Computed values

formula, symmetry, system, method, remark, highest optical phonon frequency at Γ [cm^-1]
hexagonal intermetallic ZrAgAl, "P-6m2, hexagonal", "under uniaxial strain of +1.5% in the [0001] direction, other dimensions fixed", r2SCAN, without LO-TO splitting, 308